DFT results

[r²SCAN on HSE06 geometries] zincblende indium phosphide (space group No. 216), C_{P}-C_{P}, charge +1, spin 1/2, about Cs symmetry, nucleus: In with 3 P at 2.55 to 2.60 Å, with the most spin, mean of 2 alike (remark: this charge is never the stable one; the isotropic part lacks core polarization; in a test radical the isotropic part was over 25% off the all-electron value): isotropic hyperfine coupling constant a_iso for ¹¹⁵In = 974 MHz, b(¹¹⁵In) (A∥ = a + 2b) = 50.9 MHz
[PBEsol on HSE06 geometries] bixbyite indium oxide, point defect Cd_{In}, charge +1, spin 1, on the In site with 6 O at a mean 2.19 Å, about C2 symmetry, nucleus: In with 6 O at 2.15 to 2.27 Å, 2.27 Å from the atom with the most spin, mean of 2 alike (remark: a lower, rearranged state exists; the isotropic part lacks core polarization): isotropic hyperfine coupling constant a_iso for ¹¹⁵In = -36.0 MHz, b(¹¹⁵In) (A∥ = a + 2b) = -0.47 MHz